Calculated properties

| compound | system | functional | remark | result |
|---|---|---|---|---|
| dehydrated amorphous SiO<sub>2</sub> with strained, exposed Si sites and 1.4 free OH/nm² | C atom (in C6H16HfN2; bonded to 3 H and C; one of 2 alike) of reacted Hf(NEtMe)4 (split into C6H16HfN2 (on O and Si) and 2 × C3H8N (on Si)), adsorbed at an areal density of 0.69/nm² | HSE06 ΔSCF on r2SCAN+rVV10 geometries | its lab check passed, but had no case like this; one small patch, and a learned potential made the glass; the surface is metastable, as it has a lower form; other products may be lower | core-level C 1s binding energy (from the vacuum level of the adsorbate-free surface, calibrated to one measured line) 290.07 eV |
| Ru(0001) slab with an ordered (2×2) overlayer of O adatoms in threefold hcp positions (¼ monolayer) | C atom (in C5CrO5; bonded to O and Cr, and to 3 Ru of the surface; one of 2 alike) of reacted Cr(CO)6 (split into C5CrO5 (on Ru) and CO (on Ru)), adsorbed at an areal density of 0.99/nm² | PBEsol ΔSCF on r2SCAN+rVV10 geometries | its lab check passed, but had no case like this; other products may be lower | core-level C 1s binding energy (from the Fermi level, calibrated to one measured line) 285.50 eV |
| hydroxylated m-HfO<sub>2</sub>(001) at a bridging OH coverage of 7.6 nm⁻² | C atom (in C5H7O2; bonded to O and 2 C; one of 2 alike) of reacted acetylacetone (enol) (split into C5H7O2 (on Hf) and H (on O)), adsorbed at an areal density of 0.95/nm² | r2SCAN ΔSCF on r2SCAN+rVV10 geometries | its lab check passed, but had no case like this; other products may be lower | core-level C 1s binding energy (from the vacuum level of the adsorbate-free surface, calibrated to one measured line) 291.86 eV |
| (110) surface of molybdenum with a 2×1 superstructure of oxygen in threefold hollows at half-monolayer coverage | C atom (in CH3; bonded to 3 H, and to 3 Mo of the surface) of reacted GaMe3 (split into C2H6Ga (on O) and CH3 (on Mo)), adsorbed at an areal density of 0.89/nm² | RPBE ΔSCF on r2SCAN+rVV10 geometries | its lab check passed, but had no case like this; other products may be lower | core-level C 1s binding energy (from the Fermi level, calibrated to one measured line) 283.85 eV |